DFT results

We ran PBE on zinc-blende manganese mononitride (remark: doubtful: it includes the strain energy of another functional's geometry) and found that its formation energy from the elements is -0.3 eV per atom.